{"compound": "BaMnN2", "space_group": "I-42d, No. 122", "method": "r2SCAN", "remark": "the magnetic order is undecided", "maximum atomic magnetic moment μ_max [Bohr magnetons]": 2.49, "magnetization [T]": 0.56, "unsigned degree of spin polarisation at EF [%]": 100, "E(lowest non-FM order) − E(FM) [meV per magnetic atom]": 1}